Computed values

Formula	Space group	Method	GH [GPa]	E_Hill [GPa]	Maximum zone-centre phonon frequency ω_max of the modelled cell [cm⁻¹]	MgTe–MgS mixing energy (P63mc endmembers as reference) [meV per atom]	Poisson's ratio (Voigt–Reuss–Hill average)	Longitudinal sound speed in the polycrystalline material [km/s]
Mg4TeS3	Cm, monoclinic	DFT-PBEsol	15.05	40.99	341.3	43.35	0.362	5.101